First-principles data

| Crystal | System | Theory | Remark | Hf 4f7/2 BE shift from the substrate signal [eV] | ΔBE_initial(Hf 4f7/2) vs. substrate peak [eV] | Final-state (screening) contribution to the Hf 4f7/2 binding energy shift from the substrate line [eV] |
|---|---|---|---|---|---|---|
| hydroxylated (-111) face of monoclinic-phase HfO2 bearing 2.3 terminal and 2.3 bridging OH groups per square nanometer | surface Hf atom (bonded to 6 O, and to Cl of the adsorbate; 1.9 Å below the adsorbate-free surface's top heavy atom; one of 3 alike) beside reacted GeCl4 (split into Cl3Ge (on Hf and O) and Cl (on Hf)), surface coverage 0.76 nm⁻² | r2SCAN ΔSCF on r2SCAN+rVV10 geometries | its lab check passed, but had no case like this; other products may be lower; less sure for a transition metal in a compound | 0.09 | 0.05 | 0.04 |